DFT results

With RPBE, we obtain for the (100) surface of Fe8Co (I4/mmm) (slab: large) an adsorption energy of O by RPBE of -0.714 eV.
With RPBE, we obtain for the (011̄5) face of Fe₂Co₂Ge (R3̄m, #166) an adsorption energy of O by RPBE of -0.345 eV.